Computed values

YNiSi3 (Cmmm, No. 65) was studied in PET-OMat-S (machine-learned potential), where its formation energy equals -0.69 eV/atom.
Within PBEsol, Fe5Co3 (Im-3m, No. 229) (-3% biaxial strain in the (111) plane) is found to have a lattice constant a of 5.533 Å, a density of 8.956 g/cm³, a mean distance to the nearest neighbour of 2.368 Å, a shortest distance from Fe to its first shell of neighbours of 2.368 Å, a longest distance from Fe to its first shell of neighbours of 2.478 Å and a strain normal to the (111) plane of 2.115 %.
Within PBE, Al2NP (P3m1, No. 156) (+1.2% uniaxial strain along [1-100]) is found to have a volume of 15.3 Å³/atom.
CdZnSe2 (P3m1, No. 156) was studied in PBE+D3(BJ), where its bulk modulus equals 58 GPa.